With r2SCAN+U, we obtain for Li3Fe2O5 (C2/c) a calculated band gap of 0.5 eV.
Calculations on BaSrCrRuO6 (P63mc) with r²SCAN yield a mean atomic volume of 13 A^3/atom.
Calculations on Zr2GeO2 (I4/mmm) with r²SCAN yield a mean atomic volume of 15 A^3/atom.
With r2SCAN+rVV10, we obtain for IrI2Br2 (I4122) a theoretical density of 6.44 g/cc, a decomposition energy ΔE_d (compound minus competing phases) of 49 meV/atom and a cohesive energy of 2.90 eV/atom.
With r²SCAN, we obtain for HfFe (Cmcm) a net spin moment of 0.0 μB/atom.
With diffusion Monte Carlo on cohesion (with LDA's fixed nodes), we obtain for SeBr2 (P42/mnm) a DMC cohesive energy of 1.60 eV/atom.
Calculations on AgSbSe (P21/c) with r2SCAN+rVV10 yield a net spin moment of 0.0 μB/atom.
Calculations on Fe5Si3 (P4/mmm) with r²SCAN yield a net spin moment of 0.0 μB/atom. Experiment gives Fe5Si3 (D8_8 (Mn5Si3 type), P63/mcm) a saturation moment per atom of 0.606 μB (0 K).
Calculations on TmFePd6 (Fm-3m) with r²SCAN yield a shear modulus G of 59 GPa and an E-modulus of 159 GPa.
With r²SCAN, we obtain for the (001) surface of CaRu2Ge2 (I4/mmm) a γ_surf of 1.1 J/m^2.
With r2SCAN+U, we obtain for Sr4NiO5 (Pmmn) a theoretical density of 5.13 g/cc and a decomposition energy ΔE_d (compound minus competing phases) of 49 meV/atom.
Calculations on CoFeScO4 (R3m) with r2SCAN+U yield a net spin moment of 0.0 μB/atom.
Calculations on Sr3ZrO5 (P21) with r²SCAN yield a net spin moment of 0.0 μB/atom.
With r²SCAN, we obtain for Cu4Ti3S6(001) (P21/m) (remark: perhaps lowered by a distortion) a γ_surf of 0.6 J/m^2.
With r²SCAN, we obtain for Nb5Co4Ge (P1) a maximum local magnetic moment of 0.88 μB, a μ_0M of 0.00 T, a spin polarization ratio at the Fermi energy (absolute value) of 0.00 % and an energy by which FM order is favored over the best competing order of -78 meV per magnetic atom.
With r²SCAN, we obtain for Ba4BiFe5O13(11-20) (P63mc) a γ_surf of 0.8 J/m^2.